Calculated properties

Calculations on CoCuAg8 (Cmmm, No. 65) with PET-OMat-S (machine-learned potential) (remark: not the ground state) yield a volume of 16.6 Å³ per atom.
With r²SCAN, we obtain for In2PAs (I-42d) a lowest optical phonon at the zone centre (negative if imaginary) of 59.68 cm⁻¹, a mean lattice thermal conductivity at 300 K of 39.52 W/(m K), a lattice thermal conductivity across the c axis at 300 K of 38.41 W/(m K), a lattice thermal conductivity along the c axis at 300 K of 41.75 W/(m K) and a mean lattice thermal conductivity at 300 K with a single isotope of each element of 39.64 W/(m K).